Simulation summary

[r2SCAN meta-GGA] amorphous oxide with a metal composition of In:Ga:Zn = 2:3:1, O atom (bonded to 2 In, 1 Ga and 1 Zn; to 1 In, 1 Ga and 1 Zn without the defect; 3.74 Å from the defect) at interstitial H (charge -1; as a hydroxyl; nearest metals Zn at 2.4 Å, In at 2.5 Å, In at 2.5 Å, Ga at 2.7 Å and Ga at 2.7 Å) (remark: such values missed their lab check; a learned potential made the glass; metals trap two of the electrons, and in HSE06 such forms are almost never as stable as charge +1): NQCC C_Q for ¹⁷O = -4.25 MHz, EFG asymmetry parameter η = 0.56
[LAK on r2SCAN geometries] amorphous In-Zn oxide (In:Zn = 1:3), Zn atom (bonded to 5 O at 2.01 to 2.30 Å), defect-free, quenched sample 6 (remark: such values missed their lab check; a learned potential made the glass): ⁶⁷Zn quadrupole coupling constant (C_Q) = -14.8 MHz
[RPBE//r2SCAN+rVV10] HfF4(100), reaction Hf(OH)2* + F* + H2O(g) → Hf(OH)3* + HF(g) at a top Hf atom (originally bonded to 6 F), 1.52 nm² supercell (remark: not checked against measurements): reaction energy for uptake of the ligand = 0.42 eV
[HSE06 hybrid DFT] zinc-blende GaAs [F-43m, No. 216], Se–H defect pair (Se(As)–H(i)), charge +1, spin 1/2, about C3v symmetry, nucleus: H with 1 Ga at 1.69 Å and 1 Se at 1.76 Å, part of the defect, 1.76 Å from the atom with the most spin (remark: this charge is never the stable one): smallest-magnitude principal value of the ¹H hyperfine tensor = 191 MHz, median-magnitude eigenvalue of A(¹H) = 191 MHz, ¹H HFC Azz (principal value of largest magnitude) = 237 MHz
[LC-ωPBE-D3(BJ)/SMD//B3LYP-D4] wet-chemical oxidation of the Si-Ge bond of the SiGe model cluster SiH(GeH3)2-GeH3 by AcOOH with HF in water, 3 additional explicit water molecules, 1 M preassociated etchant, single-step oxidation (remark: this method missed its lab check): reactant-complex free energy at 25 °C, referenced to the free reactants = 13.1 kJ/mol, GTS − G_reactants (separated reactants) for forming Si-O and Ge-O, breaking Si-Ge and O-O and transferring 2 H, at 25 °C = 142.5 kJ/mol, Gibbs free energy of the product complex relative to the separated reactants at 25 °C = -395.4 kJ/mol
[harmonic transition-state theory on rev-vdW-DF2] the reaction SiHCl3* → SiCl3* + H* on Si-terminated MnP-type RhSi(011) (axes b < a < c) precovered with 3.8 PF3 per nm², 1.58 nm² cell (remark: this method missed its lab check on clean surfaces' barriers; may be too fast, as any rise to the separated fragments isn't counted): log10(kf/s⁻¹) at 200 °C = 8.2, log10(kf/s⁻¹) at 300 °C = 8.7, log10(kf/s⁻¹) at 400 °C = 9.1, log10 of the reactive uptake coefficient at 300 °C, excluding site blocking by the layer = -4.3
[r2SCAN+rVV10] clean C54 TiSi2(001) surface, surface Ti atom (bonded to 8 Si, and to Cl and W of the adsorbate; level with the adsorbate-free surface's top heavy atom; one of 2 alike) beside intact adsorbed WCl5, adsorbed at a surface density of 0.64 × 10¹⁴ per cm² (remark: the thin slab distorts; the surface is metastable, as it has a lower form; at best metastable, as a reacted form is lower): shortest Ti–Si bond length = 2.57 Å, longest Ti–Si bond length = 2.84 Å, Ti(surface)-Cl(adsorbate) bond distance = 2.35 Å, Ti(surface)-W(adsorbate) bond distance = 3.09 Å
[r2SCAN meta-GGA] surface of amorphous InGaZnO4, initially bare, with 6.0 HCl per nm² added, recoil ejection of GaCl from the surface, kick along the outward normal to the group GaCl as a whole with ligands that it shared with its neighbours, which has 4 Ga-O and 1 Cl-Zn bonds to the surface and whose Ga lies 3.52 Å below the highest atom, 1.16 nm² cell at 0 K (remark: not checked against measurements; a learned potential made the glass): frozen-fragment dissociation energy for loss of neutral GaCl = 9.99 eV
[optB88-vdW//rev-vdW-DF2] the reaction CH2C(C)CH* → CH2CC* + CH* on Al-terminated RuAl(100) precovered with 1.9 tmm per nm², 1.07 nm² cell, tmm: trimethylenemethane (remark: the same calculation in rev-vdW-DF2 missed its lab check on clean surfaces' barriers; the barrier may be far too high, as the path may not begin at the reactant's lowest pose): ΔETS relative to the clean surface (gas-phase reference for both) = 0.06 eV
[HSE06 on r2SCAN geometries] gallium zinc oxide (amorphous, 2 Ga per 1 Zn), Zn atom (bonded to 4 O; 3.64 Å from the defect) at interstitial H (charge -1; as H on metal; nearest metals Ga at 1.5 Å, Ga at 2.6 Å, Ga at 2.8 Å, Ga at 3.1 Å and Zn at 3.1 Å) (remark: such values missed their lab check; a learned potential made the glass; usually not the lowest form at this charge; includes a lasting rearrangement of the glass): ⁶⁷Zn quadrupole coupling constant (C_Q) = 11.9 MHz
[r2SCAN ΔSCF on HSE06 geometries] amorphous Al2O3 on an amorphous InGaZnO4 substrate, O atom (bonded to 3 Al at 1.74 to 1.90 Å; 2.5 Å from the defect's centre; 5.1 Å into the amorphous Al2O3 from the interface) at an O vacancy (charge 0; 5.1 Å into the amorphous Al2O3 from the interface) in a stack (remark: atoms' shifts narrowly missed their lab check; one small model of the interface): ΔBE(O 1s) vs. the interior mean of defect-free amorphous Al2O3 = -0.57 eV
[r2SCAN meta-GGA] amorphous oxide with a metal composition of In:Ga:Zn = 4:1:1, In atom (bonded to 4 O and 1 H; to 5 O without the defect; 1.83 Å from the defect) at an O vacancy with one H 2.9 Å away (charge -1; as H on metal; the missing O was bonded to 3 In and 1 Zn; the metals nearest to the vacant site are In at 1.9 Å, In at 2.1 Å, Zn at 2.2 Å, In at 2.2 Å and In at 3.6 Å) (remark: such values missed their lab check, which had only other elements; a learned potential made the glass; it may ionize in a larger cell; metals trap two of the electrons, and in HSE06 such forms are almost never as stable as charge +1): QCC C_Q for In-115 = -316 MHz, EFG asymmetry parameter η = 0.48
[r2SCAN-D4//ωB97X-D3(BJ)] the gas-phase protolysis Ti(N(CH3)2)4 + CH3CH(CH3)OH → Ti(CH3CH(CH3)O)(N(CH3)2)3 + HN(CH3)2 (remark: the same calculation in ωB97M-V missed its lab check on activation energies): enthalpy barrier at 298 K with respect to the free reactants on the singlet potential energy surface = -20.2 kJ/mol
[r2SCAN molecular dynamics] adsorbate-free Si0.5Ge0.5(100) with p(2×2) dimer buckling, one impact of a neutral 50 eV Ar atom, incident along the normal, aimed at a point 0.1 Å from the highest Si atom, on a line that passes 0.10 Å from Si 0.9 Å below the top and 1.97 Å from Ge 3.1 Å below the top, slab at 0 K (remark: the slab is thin for this impact; one trajectory, not a mean): end-of-run kinetic energy of the non-escaping atoms at t = 592 fs = 6.13 eV, potential energy change at the end of the simulation (592 fs) = 20.80 eV, final energy loss to the surrounding solid through damping after 592 fs = 19.65 eV
[r2SCAN+rVV10 with HSE06 band edges] orthorhombic Sb2S3, substitutional Bi impurity at the S site (BiS), substitutional on Wyckoff letter c (multiplicity 4), antimony coordination number 3, mean neighbour distance 2.75 Å (remark: spin-orbit coupling matters here, and is left out; a lower state may be missing; this method missed its lab check): ε(3+/+) − Ev = 0.63 eV, Ec − ε(3+/+) = 1.19 eV, ε(+/-) − Ev = 1.10 eV, Ec − ε(+/-) = 0.72 eV
[LAK ΔSCF on r2SCAN geometries] amorphous oxide with a metal composition of In:Ga:Zn = 2:1:2, Zn atom (neighbours O at 1.98, 2.02 and 2.07 Å; H at 1.67 Å; nearest metal Zn at 2.66 Å; 1.67 Å from the defect) at interstitial H (charge -1; as H on metal; nearest metals Zn at 1.7 Å, Zn at 1.7 Å, In at 3.2 Å, In at 3.2 Å and Zn at 3.5 Å) (remark: not checked against measurements; a learned potential made the glass; usually not the lowest form at this charge; without the cell's charged background, about 0.2 eV higher per unit of positive charge): XPS chemical shift ΔEb of the Zn 2p level relative to its mean in the defect-free film = 0.01 eV
[HSE06-D3(BJ)//r2SCAN+rVV10 with a ωB97M-V cluster correction] H-terminated Si(111), reaction SnCl2(g) + H* → SnHCl2* (insertion in a surface bond) at a surface Si atom, cell area 1.15 nm² (remark: not checked against measurements): adsorption energy prior to reaction (negative values indicate binding) = -0.54 eV, E(product) − E(separated reactants) = -0.55 eV
[ωB97M-V/C-PCM//B3LYP-D4] reaction of H2SO5 with SiHF-Si in aqueous solution (Si-Si bond oxidation, (100)-like edge of a Si10 cage cluster capped with H), 3 additional explicit water molecules, 1 M preassociated etchant, stepwise oxidation (remark: this method missed its lab check): reactant-complex free energy at 25 °C, referenced to the free reactants = 29.5 kJ/mol, Gibbs free energy difference ΔG at 25 °C of transition state 1 (Si-O formation accompanied by H transfer) with respect to the sum of the isolated reactants = 102.0 kJ/mol, G(adduct intermediate) − G(separated reactants) at 25 °C = 95.2 kJ/mol, ΔG(25 °C) for separated reactants → TS2 (Si–Si and O–O cleavage with Si–O formation and H transfer) = 113.8 kJ/mol, Gibbs free energy of the product complex relative to the separated reactants at 25 °C = -481.2 kJ/mol
[DFT-LDA] (001) TiO2/SiO2 SL (anatase), 2+1 cation planes per period, relaxed, C2/c, ideal anatase axes a ≤ b, single-domain at 0 K, no strain relaxation under field (remark: the same calculation in r2SCAN+rVV10 missed its lab check): min. principal dielectric constant (static) = 12.5, middle eigenvalue of ε_static = 17.7, static relative permittivity εr (maximum principal value) = 18.1
[ωB97M-V//ωB97X-D3(BJ)] gas-phase fragmentation reaction [W(PF3)4]⁺ → [PF3]⁺ + W(PF3)3 (remark: not checked against measurements): energy of dissociation at 0 K = 5.09 eV
[GGA-PBEsol] tetragonal (P42/nmc) HfO2 with Y on 3.12% of the cation sites and V on 3.12% of the cation sites, stress-free, one quasi-random Hf30YVO64 cell (remark: not checked against measurements; the tetragonal cell is distorted, and is tetragonal only on average): smallest pseudocubic lattice constant = 5.058 Å, intermediate pseudo-cubic cell parameter = 5.068 Å, longest edge of the pseudocubic cell = 5.193 Å
[r2SCAN with semicore states] indium gallium oxide (amorphous, 2 In per 1 Ga), 108 O atoms, non-defective cell, melt-quench realization 4 (remark: such values missed their lab check; a learned potential made the glass): average magnitude of the ¹⁷O quadrupole coupling constant C_Q over all O atoms = 3.38 MHz, mean abs(C_Q) of ¹⁷O (43 sites, O–metal CN = 3) = 4.58 MHz, mean abs(C_Q) of ¹⁷O (65 sites, O–metal CN = 4) = 2.59 MHz
[binary-encounter-Bethe (BEB) theory on G0W0 levels//ωB97X-D3(BJ)] gaseous Mo(CO)5(SMe2), name: pentacarbonyl(dimethyl sulfide)molybdenum (remark: not checked against measurements): total electron-impact ionization cross section at 50 eV = 29.3 Å², total electron-impact ionization cross section at 70 eV = 31.5 Å², total electron-impact ionization cross section at 100 eV = 31.1 Å², total electron-impact ionization cross section at 200 eV = 25.4 Å², total electron-impact ionization cross section at 500 eV = 15.3 Å², total electron-impact ionization cross section at 1000 eV = 9.37 Å²
[rev-vdW-DF2//r2SCAN+rVV10] bare β-Mo2N(001), etch step *Mo + *NH2 + HF(g) → *Mo-F + NH3(g) (HF turning NH2 into NH3; once the site has reacted with 2 HF), 1.44 nm² cell (remark: not checked against measurements; its electronic state is in doubt; r2SCAN+rVV10's magnetism here may be an artefact; the surface is metastable, as it has a lower form): pre-reaction adsorption energy, negative for a bound state = -0.78 eV, energy of the separated products relative to the separated reactants = 0.41 eV, most favorable ΔEr among the sites examined, with reactants and products both at infinite separation = 0.08 eV, ΔE from separated reactants to adsorbed products, prior to desorption = -1.38 eV